{"formula": "a-Al2O3 (7.2 OH/nm²)", "case": "Cl atom (bonded to Si; Cl-Si 2.18 Å; one of 2 alike) of intact adsorbed SiCl4, θ = 0.90 nm⁻²", "xc": "r2SCAN ΔSCF on r2SCAN+rVV10 geometries", "remark": "not checked against measurements; one small patch, and a learned potential made the glass; the surface is metastable, as it has a lower form; a bond of the surface opens", "ΔEB(Cl 2p3/2) relative to Si-bonded Cl in SiCl4 gas [eV]": -2.75, "initial-state contribution to the Cl 2p3/2 core-level shift relative to Cl bonded to Si in gas-phase SiCl4 [eV]": -1.91, "final-state contribution to the Cl 2p3/2 core-level shift relative to Cl bonded to Si in gas-phase SiCl4 [eV]": -0.84}
{"formula": "bare Ir(111)", "case": "Cl atom (bonded to 3 Ir of the surface) of reacted SiMe2Cl2 (split into C2H6ClSi (on Ir) and Cl (on Ir)), coverage 0.98 per nm²", "xc": "RPBE ΔSCF on r2SCAN+rVV10 geometries", "remark": "not checked against measurements; other products may be lower", "core-level Cl 2p3/2 binding-energy shift (relative to Cl bonded to Si in gaseous SiMe2Cl2, after adding the adsorbate-free surface's work function) [eV]": -1.52}
{"formula": "amorphous SiO2 with 4.1 OH per nm²", "case": "Cl atom (bonded to Mo; one of 4 alike) of intact adsorbed MoOCl4, coverage 0.69 per nm²", "xc": "r2SCAN ΔSCF on r2SCAN+rVV10 geometries", "remark": "not checked against measurements; one small patch, and a learned potential made the glass; the surface is metastable, as it has a lower form", "ΔEB(Cl 2p3/2) relative to Mo-bonded Cl in MoOCl4 gas [eV]": -1.01, "initial-state contribution to the Cl 2p3/2 core-level shift relative to Cl bonded to Mo in gas-phase MoOCl4 [eV]": -0.35, "final-state contribution to the Cl 2p3/2 core-level shift relative to Cl bonded to Mo in gas-phase MoOCl4 [eV]": -0.66}
{"formula": "clean (110) surface of molybdenum", "case": "Cl atom (bonded to 3 Mo of the surface) of the adsorbed product of the step SiH2Cl2 → SiH2Cl* + Cl*, θ = 0.89 nm⁻²", "xc": "RPBE ΔSCF on r2SCAN+rVV10 geometries", "remark": "not checked against measurements; the product may have lower forms", "Cl 2p3/2 XPS chemical shift referenced to Cl bonded to Si in the free SiH2Cl2 molecule after addition of the adsorbate-free surface's work function [eV]": -2.52}